Simulation summary

| compound | space group | case | functional | density of electronic states g(E) within roughly 0.4 eV on either side of the Fermi level [states/eV per atom] |
|---|---|---|---|---|
| orthorhombic NiCo<sub>3</sub>Si<sub>8</sub> | Cmmm | - | PBEsol | 0.255 |
| trigonal MoNbN<sub>2</sub> | P3m1 | substitutional Se impurity at the N site (site 2 of 4), 25% Se doping | r2SCAN | 0.473 |